| crystal | system | functional | remark | result |
|---|---|---|---|---|
| bare Ru(0001) slab | tetrakis(ethylmethylamido)hafnium adsorbed on a full inhibitor layer of acetic acid (bound by AcOH → C2H3O2* + ½ H2; 7.6 per nm²), supercell area of 1.57 nm² | r²SCAN+rVV10 | the inhibitors move aside, over an unknown barrier | shortest distance from the molecule's H to an inhibitor's H 2.24 Å; height of the precursor's Hf above the undisturbed layer's top heavy atom 4.4 Å; net Bader charge of the adsorbed molecule 0.01 e |
| bare TiN(100) | (2,4-dimethylpentadienyl)(ethylcyclopentadienyl)ruthenium adsorbed on a full inhibitor layer of butylphosphonic acid (bound by BuPO3H2 → PC4H10O3* + ½ H2; 5.6 per nm²), less one molecule per cell,, 1.78 nm² cell | r²SCAN+rVV10 | - | shortest distance from the molecule's H to an inhibitor's H 2.20 Å; height of the precursor's Ru above the undisturbed layer's top heavy atom 2.9 Å; net Bader charge of the adsorbed molecule 0.00 e |
| bare W(110) slab | bis(cyclopentadienyl)dimethylhafnium adsorbed on a full inhibitor layer of pyridine (bound by pyridine → C5H4N* + ½ H2; 4.7 per nm²), less one molecule per cell,, supercell area of 1.48 nm² | r²SCAN+rVV10 | - | shortest distance from the molecule's H to an inhibitor's H 2.22 Å; height of the precursor's Hf above the undisturbed layer's top heavy atom 2.4 Å; net Bader charge of the adsorbed molecule -0.03 e |
| bare Cu(111) slab | tetrakis(ethylmethylamido)hafnium adsorbed on a full inhibitor layer of butanethiol (bound by BuSH → C4H9S* + ½ H2; 6.1 per nm²), less one molecule per cell,, supercell area of 1.48 nm² | r²SCAN+rVV10 | - | shortest distance from the molecule's H to an inhibitor's H 2.13 Å; height of the precursor's Hf above the undisturbed layer's top heavy atom 3.8 Å; net Bader charge of the adsorbed molecule 0.01 e |